First-principles data

Li4SO3H4 (Pm) / HSE06 (remark: doubtful: the cell and its end members may not have kept one structure) / alloy formation enthalpy from the Ama2 parent compounds LiOH and LiSH: 37.76 meV atom⁻¹